Calculated properties

* HgBi2 (P-3m1, trigonal): HISS+SOC density of electronic states g(E) within roughly 0.2 eV on either side of the Fermi level 0.339 states/eV per atom
* LaRhSb2 (P4/nmm): HSE06 density of electronic states g(E) within roughly 0.2 eV on either side of the Fermi level 0.539 states/eV per atom
* Ru3CuAl6 (Amm2, orthorhombic): TM density of electronic states g(E) within roughly 0.2 eV on either side of the Fermi level 0.348 states/eV per atom
* Hf6In2N(0001) surface (P-3m1, trigonal), slab thickness = 20.4 Å: PBEsol density of electronic states g(E) within roughly 0.2 eV on either side of the Fermi level 1.113 states/eV per atom
* ordered Ta0.8Nb0.2C (I4/m, tetragonal): PBEsol density of electronic states g(E) within roughly 0.2 eV on either side of the Fermi level 0.321 states/eV per atom, Hill-averaged shear modulus GH 222.8 GPa, modulus of elasticity (Hill average) 548.7 GPa, second-order elastic constant C11 709.9 GPa, second-order elastic constant C12 169.1 GPa, second-order elastic constant C13 142.5 GPa
* CaAu2In(10-10) surface (P6_3/mmc, hexagonal), slab thickness = 8.1 Å: HSE06 (remark: doubtful) density of electronic states g(E) within roughly 0.2 eV on either side of the Fermi level 0.448 states/eV per atom
* MoPAs(110) surface (C2/m, monoclinic), slab thickness = 5.9 Å: HSE06 density of electronic states g(E) within roughly 0.2 eV on either side of the Fermi level 0.357 states/eV per atom
* AgCu5 (P4/mmm, tetragonal): BEEF-vdW density of electronic states g(E) within roughly 0.2 eV on either side of the Fermi level 0.290 states/eV per atom
* Sc3Pt2Ag3(10-10) surface (P-62m, hexagonal), slab thickness = 6.3 Å: HSEsol (remark: doubtful) density of electronic states g(E) within roughly 0.2 eV on either side of the Fermi level 0.529 states/eV per atom
* Sc2NbZn(110) surface (P4/mmm, tetragonal), slab thickness = 6.5 Å: N12 density of electronic states g(E) within roughly 0.2 eV on either side of the Fermi level 1.276 states/eV per atom
* Y2CuAs2(11-20) surface (P6_3/mmc, hexagonal), slab thickness = 8.1 Å: r²SCAN density of electronic states g(E) within roughly 0.2 eV on either side of the Fermi level 0.512 states/eV per atom
* MoIr8 (I4/mmm), (100) surface, 4.1 Å film: PBEsol density of electronic states g(E) within roughly 0.2 eV on either side of the Fermi level 1.122 states/eV per atom
* Mg8Ga(001) surface (I4/mmm, tetragonal), slab thickness = 4.4 Å: WC density of electronic states g(E) within roughly 0.2 eV on either side of the Fermi level 0.618 states/eV per atom
* BaCd, (110)-cut slab, thickness ≈ 9 Å, Ca substituted for the outermost Ba: r²SCAN density of electronic states g(E) within roughly 0.2 eV on either side of the Fermi level 0.789 states/eV per atom
* Rh3Ni(100) surface (I4/mmm, tetragonal), slab thickness = 3.7 Å: r²SCAN density of electronic states g(E) within roughly 0.2 eV on either side of the Fermi level 1.168 states/eV per atom, spin polarization near the Fermi level -42.76 %, maximum atom-resolved spin moment 1.264 μB
* MgNi2Al(110) surface (Fm-3m, cubic), slab thickness = 10.3 Å: BLYP density of electronic states g(E) within roughly 0.2 eV on either side of the Fermi level 0.542 states/eV per atom
* TaMo2N3(10-10) surface (P-31m, trigonal), slab thickness = 12.9 Å: r²SCAN density of electronic states g(E) within roughly 0.2 eV on either side of the Fermi level 0.429 states/eV per atom
* Sc2TiB6 (P6/mmm): TM density of electronic states g(E) within roughly 0.2 eV on either side of the Fermi level 0.270 states/eV per atom
* V5W4Ru, (101)-cut slab, approximately 9 Å thick, {510} in cubic notation, with niobium replacing the outermost vanadium: HSE06 density of electronic states g(E) within roughly 0.2 eV on either side of the Fermi level 0.569 states/eV per atom
* MgCoGe(100) surface (P4/nmm, tetragonal), slab thickness = 17.3 Å: r2SCAN+rVV10 density of electronic states g(E) within roughly 0.2 eV on either side of the Fermi level 0.672 states/eV per atom
* MgSc2Ir(110) surface (Fm-3m, cubic), slab thickness = 11.7 Å: v2-sregTM density of electronic states g(E) within roughly 0.2 eV on either side of the Fermi level 0.956 states/eV per atom
* MgY3Pd2CuAl2 (Amm2), (110) surface, 5.7 Å film: HSE06 density of electronic states g(E) within roughly 0.2 eV on either side of the Fermi level 0.495 states/eV per atom
* Hf3RhCo2Al3, (10-10)-cut slab, thickness: approx. 12 Å, indexing: ordered cell, substitution: Zr for outermost Hf: r²SCAN density of electronic states g(E) within roughly 0.2 eV on either side of the Fermi level 0.727 states/eV per atom
* Co5Si (P4/mmm), (110) surface, 7.3 Å film: r²SCAN density of electronic states g(E) within roughly 0.2 eV on either side of the Fermi level 0.735 states/eV per atom, spin polarization near the Fermi level -54.89 %, maximum atom-resolved spin moment 1.990 μB